At the LDA level, perovskite SrZrO3 with 1 Si for Zr in 8 formula units (stress-free, space group R-3, pseudocubic axes a ≤ b ≤ c) (remark: the same calculation in r2SCAN+rVV10 missed its lab check) shows a soft-mode frequency (E ∥ a) of 58 1/cm, a b-axis soft-mode frequency of 58 1/cm, a soft phonon frequency for polarization along c of 58 1/cm, a relative weight of the soft mode in the phonon part of the permittivity (E ∥ a) of 0.17, a fraction of the b-axis ionic permittivity due to the soft mode of 0.17 and a relative contribution of the soft mode to the lattice dielectric constant along c of 0.17.

According to r2SCAN+rVV10, perovskite BaTiO3:Sr,Hf (2 Sr_Ba + 2 Hf_Ti per 8 f.u.) (single SQS, zero stress, space group Cm, pseudocubic a ≤ b ≤ c) (remark: this method missed its lab check; the cell is polar, so this may be a frozen ferroelectric's response) has a soft-mode frequency (E ∥ a) of 193 1/cm, a b-axis soft-mode frequency of 193 1/cm, a soft phonon frequency for polarization along c of 160 1/cm, a relative weight of the soft mode in the phonon part of the permittivity (E ∥ a) of 0.13, a fraction of the b-axis ionic permittivity due to the soft mode of 0.13 and a relative contribution of the soft mode to the lattice dielectric constant along c of 0.32.

At the r2SCAN+rVV10 level, anatase TiO2 with 2 Y for Ti and 1 W for Ti in 16 formula units (lowest arrangement found, stress-free, space group P1, the ideal anatase cell's axes a ≤ b) (remark: this method missed its lab check; the cell is polar, so this may be a frozen ferroelectric's response) shows a soft-mode frequency (E ∥ a) of 246 1/cm, a b-axis soft-mode frequency of 246 1/cm, a soft phonon frequency for polarization along c of 304 1/cm, a relative weight of the soft mode in the phonon part of the permittivity (E ∥ a) of 0.16, a fraction of the b-axis ionic permittivity due to the soft mode of 0.23 and a relative contribution of the soft mode to the lattice dielectric constant along c of 0.10.

At the LDA level, the Ruddlesden-Popper phase Sr4Zr3O10 ((001) film coherently strained by +2% in plane, P21/c, undistorted RP cell frame with a ≤ b) (remark: the same calculation in r2SCAN+rVV10 missed its lab check; the Ruddlesden-Popper cell can't hold tilts that may lower it; r2SCAN+rVV10 missed a lab check of how strain shifts anatase's soft mode) shows a soft-mode frequency (E ∥ a) of 119 1/cm, a b-axis soft-mode frequency of 119 1/cm, a soft phonon frequency for polarization along c of 150 1/cm, a relative weight of the soft mode in the phonon part of the permittivity (E ∥ a) of 0.39, a fraction of the b-axis ionic permittivity due to the soft mode of 0.39 and a relative contribution of the soft mode to the lattice dielectric constant along c of 0.20.

At the PBEsol level, perovskite SrZrO3:Bi,Li (1 Bi_Sr + 1 Li_Sr per 8 f.u.) (most stable configuration found, stress-free, Pm symmetry, pseudocubic setting (a ≤ b ≤ c)) (remark: the same calculation in r2SCAN+rVV10 missed its lab check; the cell is polar, so this may be a frozen ferroelectric's response) shows a soft-mode frequency (E ∥ a) of 61 1/cm, a b-axis soft-mode frequency of 205 1/cm, a soft phonon frequency for polarization along c of 57 1/cm, a relative weight of the soft mode in the phonon part of the permittivity (E ∥ a) of 0.11, a fraction of the b-axis ionic permittivity due to the soft mode of 0.23 and a relative contribution of the soft mode to the lattice dielectric constant along c of 0.27.

At the LDA level, perovskite SrTiO3:Ba,Zr (4 Ba_Sr + 4 Zr_Ti per 8 f.u.) (P1, one SQS, σij = 0, pseudocubic frame with a ≤ b ≤ c) (remark: the same calculation in r2SCAN+rVV10 missed its lab check; the cell is polar, so this may be a frozen ferroelectric's response; omits the quantum motion that keeps real SrTiO3 non-polar) shows a soft-mode frequency (E ∥ a) of 61 1/cm, a b-axis soft-mode frequency of 69 1/cm, a soft phonon frequency for polarization along c of 115 1/cm, a relative weight of the soft mode in the phonon part of the permittivity (E ∥ a) of 0.23, a fraction of the b-axis ionic permittivity due to the soft mode of 0.16 and a relative contribution of the soft mode to the lattice dielectric constant along c of 0.12.

According to r2SCAN+rVV10, a (100) superlattice of anatase TiO2 and SnO2 (3 and 1 cation planes in turn, stress-free, space group Pmma, the ideal anatase cell's axes) (remark: this method missed its lab check) has a soft-mode frequency (E ∥ a) of 135 1/cm, a b-axis soft-mode frequency of 47 1/cm, a soft phonon frequency for polarization along c of 314 1/cm, a relative weight of the soft mode in the phonon part of the permittivity (E ∥ a) of 0.52, a fraction of the b-axis ionic permittivity due to the soft mode of 0.16 and a relative contribution of the soft mode to the lattice dielectric constant along c of 0.53.

At the r2SCAN+rVV10 level, (In, H) co-doped rutile TiO2 (2 Ti-site In and 2 interstitial H in 8 f.u.) (minimum-energy configuration among those sampled, fully optimized, Pm symmetry, axes as in undistorted rutile, ordered a ≤ b) (remark: this method missed its lab check; another form of the cell is lower in this method; the cell is polar, so this may be a frozen ferroelectric's response; undoped rutile TiO2 comes out much too soft) shows a soft-mode frequency (E ∥ a) of 115 1/cm, a b-axis soft-mode frequency of 115 1/cm, a soft phonon frequency for polarization along c of 111 1/cm, a relative weight of the soft mode in the phonon part of the permittivity (E ∥ a) of 0.23, a fraction of the b-axis ionic permittivity due to the soft mode of 0.30 and a relative contribution of the soft mode to the lattice dielectric constant along c of 0.23.

According to LDA, perovskite SrZrO3 with 4 Zr replaced by Sn in a supercell of 8 formula units (single quasirandom supercell, fully relaxed at zero pressure, P-1 phase, pseudocubic lattice parameters a ≤ b ≤ c) (remark: the same calculation in r2SCAN+rVV10 missed its lab check) has a soft-mode frequency (E ∥ a) of 144 1/cm, a b-axis soft-mode frequency of 277 1/cm, a soft phonon frequency for polarization along c of 235 1/cm, a relative weight of the soft mode in the phonon part of the permittivity (E ∥ a) of 0.15, a fraction of the b-axis ionic permittivity due to the soft mode of 0.10 and a relative contribution of the soft mode to the lattice dielectric constant along c of 0.10.

At the LDA level, an anatase TiO2 supercell of 16 formula units with 2 Y and 1 Mo substituting for Ti (most stable of the configurations tested, unstressed, P1 space group, axes in the ideal anatase setting with a ≤ b) (remark: the same calculation in r2SCAN+rVV10 missed its lab check; the cell is polar, so this may be a frozen ferroelectric's response) shows a soft-mode frequency (E ∥ a) of 250 1/cm, a b-axis soft-mode frequency of 249 1/cm, a soft phonon frequency for polarization along c of 311 1/cm, a relative weight of the soft mode in the phonon part of the permittivity (E ∥ a) of 0.33, a fraction of the b-axis ionic permittivity due to the soft mode of 0.41 and a relative contribution of the soft mode to the lattice dielectric constant along c of 0.20.

At the PBEsol level, perovskite BaZrO3 with 2 La for Ba and 1 Ba vacancy in 8 formula units (lowest arrangement found, stress-free, space group Pm, pseudocubic axes a ≤ b ≤ c) (remark: the same calculation in r2SCAN+rVV10 missed its lab check; the cell is polar, so this may be a frozen ferroelectric's response) shows a soft-mode frequency (E ∥ a) of 48 1/cm, a b-axis soft-mode frequency of 121 1/cm, a soft phonon frequency for polarization along c of 218 1/cm, a relative weight of the soft mode in the phonon part of the permittivity (E ∥ a) of 0.32, a fraction of the b-axis ionic permittivity due to the soft mode of 0.13 and a relative contribution of the soft mode to the lattice dielectric constant along c of 0.19.

At the PBEsol level, an anatase cell of 16 TiO2 units in which gadolinium replaces 1 of the titanium atoms and fluorine replaces 1 of the oxygen atoms (most favorable arrangement found, cell and ions relaxed, space group Pm, axes referred to ideal anatase, a ≤ b) (remark: the same calculation in r2SCAN+rVV10 missed its lab check; functionals give different space groups; the cell is polar, so this may be a frozen ferroelectric's response) shows a soft-mode frequency (E ∥ a) of 239 1/cm, a b-axis soft-mode frequency of 230 1/cm, a soft phonon frequency for polarization along c of 269 1/cm, a relative weight of the soft mode in the phonon part of the permittivity (E ∥ a) of 0.54, a fraction of the b-axis ionic permittivity due to the soft mode of 0.35 and a relative contribution of the soft mode to the lattice dielectric constant along c of 0.11.

According to PBEsol, rutile TiO2 with 1 Zn for Ti and 2 F for O in 16 formula units (lowest arrangement found, stress-free, space group Cm, the ideal rutile cell's axes a ≤ b) (remark: the same calculation in r2SCAN+rVV10 missed its lab check; functionals disagree on whether it's polar; the cell is polar, so this may be a frozen ferroelectric's response; undoped rutile TiO2 comes out much too soft) has a soft-mode frequency (E ∥ a) of 42 1/cm, a b-axis soft-mode frequency of 42 1/cm, a soft phonon frequency for polarization along c of 42 1/cm, a relative weight of the soft mode in the phonon part of the permittivity (E ∥ a) of 0.48, a fraction of the b-axis ionic permittivity due to the soft mode of 0.48 and a relative contribution of the soft mode to the lattice dielectric constant along c of 0.16.